DFT-r2SCAN gives a neutral nickel vacancy in Ni2Zr3S6 [R3] (Ni-rich limit) an E_form of 0.1 eV.
r2SCAN+rVV10 predicts that a neutral potassium vacancy in RbK5S3 [Imm2] (K-rich limit) has an E_form of 3.0 eV.